Calculated properties

We ran optB88-vdW//rev-vdW-DF2 on the fragmentation of surface-bound MoN(CO) into surface-bound MoN and CO on the (001) face of beta-Mo₂N terminated by molybdenum and nitrogen (remark: the same calculation in rev-vdW-DF2 missed its lab check; the saddle is mainly another motion than the bond's breaking) and found that its activation energy (Ea) relative to the adsorbed reactant state is 0.24 eV.

When the reaction NH3* → NH2* + H* on Al-terminated Al3Ti(110) is calculated with RPBE//rev-vdW-DF2, the activation energy (Ea) relative to the adsorbed reactant state is 1.33 eV and the transition-state energy relative to the gas-phase reactant is 0.81 eV.

When bond scission in CCHC* to give CHC* and a carbon adatom on Ru(0001) with a pre-existing oxygen adlayer of 3.9 atoms per nm² (surface cell area 1.02 nm²) is calculated with rev-vdW-DF2 (remark: this method missed its lab check on clean surfaces' barriers; the barrier may be too high, as the path starts above the reactants' lowest state), the activation energy (Ea) relative to the adsorbed reactant state is 1.34 eV, the reverse reaction barrier with respect to separately adsorbed products is 0.86 eV and the TS energy shift, covered minus clean surface, gas-referenced is 1.01 eV.

We ran RPBE//rev-vdW-DF2 on Al(N(CH₃)₂)Cl₂* → Al(N(CH₃)₂)Cl* + Cl* on the Al-terminated γ-TiAl(110) surface and found that its activation energy (Ea) relative to the adsorbed reactant state is 0.24 eV and its transition-state energy relative to the gas-phase reactant is -1.09 eV.